- BiPtCa (P6<sub>3</sub>mc): r2SCAN meta-GGA interband ε<sub>2</sub> at 3 eV 15, interband ε<sub>2</sub> at 5 eV 7.6
- CoLaP (I4<sub>1</sub>md): r2SCAN meta-GGA interband ε<sub>2</sub> at 0.5 eV 13, interband ε<sub>2</sub> at 0.75 eV 20, interband ε<sub>2</sub> at 1 eV 18, interband ε<sub>2</sub> at 1.25 eV 23, interband ε<sub>2</sub> at 1.5 eV 26, interband ε<sub>2</sub> at 2 eV 16
- Ni<sub>5</sub>SbP (P4/mmm): r2SCAN meta-GGA interband ε<sub>2</sub> at 3 eV 11, interband ε<sub>2</sub> at 5 eV 8.3
- RuV<sub>2</sub> (C2/m): r2SCAN meta-GGA interband ε<sub>2</sub> at 3 eV 30, interband ε<sub>2</sub> at 5 eV 11
- Ti7GaN2 (Fm-3m): r2SCAN meta-GGA interband ε<sub>2</sub> at 0.5 eV 48, interband ε<sub>2</sub> at 0.75 eV 35, interband ε<sub>2</sub> at 1 eV 35, interband ε<sub>2</sub> at 1.25 eV 22, interband ε<sub>2</sub> at 1.5 eV 24, interband ε<sub>2</sub> at 2 eV 19
- Bi<sub>2</sub>Mg<sub>2</sub>Yb (P-3m1): r²SCAN+rVV10 interband ε<sub>2</sub> at 3 eV 24, interband ε<sub>2</sub> at 5 eV 9.5
- ScRuAuZn (Pmmm): r2SCAN meta-GGA interband ε<sub>2</sub> at 0.5 eV 54, interband ε<sub>2</sub> at 0.75 eV 40, interband ε<sub>2</sub> at 1 eV 36, interband ε<sub>2</sub> at 1.25 eV 33, interband ε<sub>2</sub> at 1.5 eV 38, interband ε<sub>2</sub> at 2 eV 24
- Zn<sub>8</sub>AuCu<sub>4</sub> (I4/mmm): r2SCAN meta-GGA interband ε<sub>2</sub> at 3 eV 9.7, interband ε<sub>2</sub> at 5 eV 5.0
- AlNiPt<sub>2</sub> (I4/mmm): r2SCAN meta-GGA interband ε<sub>2</sub> at 0.5 eV 39, interband ε<sub>2</sub> at 0.75 eV 27, interband ε<sub>2</sub> at 1 eV 24, interband ε<sub>2</sub> at 1.25 eV 26, interband ε<sub>2</sub> at 1.5 eV 25, interband ε<sub>2</sub> at 2 eV 24
- Pd<sub>6</sub>ZrSr (P4/mmm): r2SCAN meta-GGA interband ε<sub>2</sub> at 3 eV 13, interband ε<sub>2</sub> at 5 eV 8.8
- Eu2SiN3 (Cmce): r2SCAN meta-GGA interband ε<sub>2</sub> at 0.5 eV 8.2, interband ε<sub>2</sub> at 0.75 eV 3.6, interband ε<sub>2</sub> at 1 eV 0.84, interband ε<sub>2</sub> at 1.25 eV 0.11, interband ε<sub>2</sub> at 1.5 eV 0.93, interband ε<sub>2</sub> at 2 eV 3.0
- Ti2CrIr (No. 123): r2SCAN meta-GGA interband ε<sub>2</sub> at 3 eV 25, interband ε<sub>2</sub> at 5 eV 12
- CuRhSrBa (R3m): r²SCAN+rVV10 interband ε<sub>2</sub> at 0.5 eV 59, interband ε<sub>2</sub> at 0.75 eV 45, interband ε<sub>2</sub> at 1 eV 23, interband ε<sub>2</sub> at 1.25 eV 13, interband ε<sub>2</sub> at 1.5 eV 11, interband ε<sub>2</sub> at 2 eV 13
- Ga<sub>7</sub>Pt<sub>4</sub>Ca<sub>3</sub> (C2/m): r2SCAN meta-GGA interband ε<sub>2</sub> at 3 eV 9.0, interband ε<sub>2</sub> at 5 eV 6.3
- Pd<sub>3</sub>BaAs (P4/nmm): r2SCAN meta-GGA interband ε<sub>2</sub> at 0.5 eV 37, interband ε<sub>2</sub> at 0.75 eV 19, interband ε<sub>2</sub> at 1 eV 14, interband ε<sub>2</sub> at 1.25 eV 15, interband ε<sub>2</sub> at 1.5 eV 18, interband ε<sub>2</sub> at 2 eV 18
- Ga<sub>3</sub>Ti (Pm-3m): r2SCAN meta-GGA interband ε<sub>2</sub> at 0.5 eV 57, interband ε<sub>2</sub> at 0.75 eV 37, interband ε<sub>2</sub> at 1 eV 27, interband ε<sub>2</sub> at 1.25 eV 18, interband ε<sub>2</sub> at 1.5 eV 14, interband ε<sub>2</sub> at 2 eV 17